Computed values

r2SCAN+rVV10 with HSE06 band edges predicts that ZnGa2O4(111) grown on Ca2SnO4(010) has a valence-band offset (film minus the substrate) of -0.365 eV and a conduction-band offset (film minus the substrate) of -0.421 eV.
r2SCAN+rVV10 gives a TaN(11-20) [P-6m2]/ZrNi3(10-10) junction a work of separation of 4.52 J/m^2, a shortest interatomic distance across the interface of 2.17 Å and a work function of the film minus that of the substrate of 0.905 eV.
r2SCAN+rVV10 with HSE06 band edges gives Fddd Sc2Te3(001) on Pbam PbZrO3(100) a valence-band offset (film minus the substrate) of 1.38 eV and a conduction-band offset (film minus the substrate) of -1.83 eV.
r2SCAN+rVV10 gives a cubic CdS(110)/Li2Se(110) junction a work of separation of 1.09 J/m^2, a shortest interatomic distance across the interface of 2.44 Å and a dipole potential step across the interface of 0.749 eV.
r2SCAN with HSE06 band edges predicts that the MoN/Ge(111) interface (remark: this method failed a lab check: a barrier's change between two nitrides or other such compounds on Si or Ge) has a Schottky barrier to the conduction band of 0.752 eV and a Schottky barrier to the valence band of -0.0995 eV.
r2SCAN+rVV10 gives Fm-3m NaBr(100) on Pm-3m CsCl(110), fit 2 a work of separation of 0.211 J/m^2, a shortest interatomic distance across the interface of 2.84 Å and a dipole potential step across the interface of 0.762 eV.
r2SCAN+rVV10 predicts that a Ba2ZrO4(001)/tetragonal ZrO2(001) junction has a work of separation of 0.371 J/m^2, a shortest interatomic distance across the interface of 2.89 Å and a dipole potential step across the interface of -0.687 eV.
r2SCAN meta-GGA gives ScZrVOs3 in P4mm, No. 99 a volume of 15.8 Å³ per atom.
r2SCAN+rVV10 with HSE06 band edges gives monolayer PdSe2 on Pb(110) (remark: this method failed a lab check: a barrier's change between two contacts, against spectra) a Schottky barrier to the conduction band of 0.648 eV and a Schottky barrier to the valence band of 1.60 eV.
r2SCAN meta-GGA predicts that alumotantite (aluminium tantalate) has an enthalpy of formation of -3.21 eV per atom.
r2SCAN+rVV10 with HSE06 band edges gives Au(111) on CuAlS2(101) (remark: this method failed a lab check: a barrier's change between two metals on one substrate) a Schottky barrier to the conduction band of 1.87 eV and a Schottky barrier to the valence band of 1.27 eV.
r2SCAN meta-GGA predicts that Mg2Zn3Si2O8(O2) in C222_1, No. 20 has a volume of 12.4 Å³ per atom.
DFT (PBEsol) predicts that Hf2OsZn in Fm-3m, No. 225 has a crystal density of 14.81 g/cm³, a formation energy ΔE_cp relative to the most competing phases of 77 meV/atom and a DOS at the Fermi level of 0.46 per eV per atom.
r2SCAN+rVV10 with HSE06 band edges predicts that AgCl(100) grown on ZnSe(110) has a valence-band offset (film minus the substrate) of -0.766 eV and a conduction-band offset (film minus the substrate) of -0.748 eV.
r2SCAN+rVV10 gives a Cu(100)/Ir2Si(100) junction, fit 3 a work of separation of 3.64 J/m^2, a shortest interatomic distance across the interface of 2.33 Å and a work function of the film minus that of the substrate of -0.0981 eV.
r2SCAN+rVV10 with HSE06 band edges gives KH(100) grown on LaCuO2(01-12) a valence-band offset (film minus the substrate) of -0.233 eV and a conduction-band offset (film minus the substrate) of 0.457 eV.
r2SCAN+rVV10 gives a K2O(111)/RbTmO2(10-14) junction a work of separation of 0.417 J/m^2, a shortest interatomic distance across the interface of 2.71 Å and a dipole potential step across the interface of -0.227 eV.
r2SCAN+rVV10 predicts that P63/mmc Ti2AlN(0001) on Fm-3m Li3Sb(111) (remark: this method failed a lab check: work of separation) has a work of separation of 1.58 J/m^2.
r2SCAN+rVV10 gives a ZnSnO3(11-20)/LiTaO3(11-20) junction a work of separation of 3.36 J/m^2, a shortest interatomic distance across the interface of 1.95 Å and a dipole potential step across the interface of -0.156 eV.
r2SCAN+rVV10 predicts that an YScO3(110)/SnNb2O6(100) junction has a work of separation of 1.11 J/m^2, a shortest interatomic distance across the interface of 2.16 Å and a dipole potential step across the interface of -1.04 eV.
r2SCAN+rVV10 predicts that Fm-3m Co2FeAl(100) on Pnma CaZrO3(010), fit 2 (remark: this method failed a lab check: work of separation) has a work of separation of 2.20 J/m^2.
r2SCAN+rVV10 predicts that P42/mnm RuO2(110) on P4mm PbTiO3(100) has a shortest interatomic distance across the interface of 1.85 Å and a dipole potential step across the interface of 0.628 eV.
r2SCAN+rVV10 gives a CaO(100)/Te(10-10) junction a work of separation of 0.356 J/m^2, a shortest interatomic distance across the interface of 2.97 Å and a dipole potential step across the interface of -0.751 eV.
HSE06 hybrid DFT gives hexagonal strontium nickelate in P6_3/mmc, No. 194 a calculated smallest direct band-gap energy E_g,dir of 3.21 eV.
r2SCAN+rVV10 gives a Cu(100)/WP2(010) junction a work of separation of 2.31 J/m^2, a shortest interatomic distance across the interface of 2.21 Å and a work function of the film minus that of the substrate of -0.422 eV.
r2SCAN meta-GGA gives Ti3MoN in Pm-3m, No. 221 a bulk modulus B_0 of 199 GPa.
r2SCAN+rVV10 gives WTe3O12 in R-3, No. 148 a volume of 11.6 Å³ per atom.
r2SCAN+rVV10 gives a NdMg2(111)/CaMg2N2(0001) junction (remark: this method failed a lab check: work of separation) a work of separation of 1.36 J/m^2.
r2SCAN+rVV10 predicts that a CaZnF4(001)/Gd2Ti2O7(100) junction has a work of separation of 1.18 J/m^2, a shortest interatomic distance across the interface of 1.87 Å and a dipole potential step across the interface of 0.167 eV.
r2SCAN meta-GGA gives wurtzite ZnO in P63mc a crystal density of 5.72 g/cm³ and a cohesive energy of the solid of 3.79 eV per atom. As measured, ZnO (P63mc) has a density of 5.61 g/cm³ (theoretical density) and a cohesive energy of 3.76 eV per atom (wurtzite).
r2SCAN+rVV10 gives an InP(110)/CoAl2O4(110) junction a work of separation of 1.20 J/m^2, a shortest interatomic distance across the interface of 2.14 Å and a dipole potential step across the interface of -0.0866 eV.
r2SCAN+rVV10 gives a PbTe(100)/NaI(100) junction a work of separation of 0.456 J/m^2, a shortest interatomic distance across the interface of 3.23 Å and a dipole potential step across the interface of 0.411 eV.